compound  symmetry  functional  median energy of optical excitations [eV]
Bi2YInO6  Pc  TPSSh  7.196